PET-OMat-S (machine-learned potential) predicts that the Sc_Hf defect in cubic Co₇Hf₄Ge₆ (space group Im3̄m) (1 in 8) has a substitutional energy of -0.24 eV.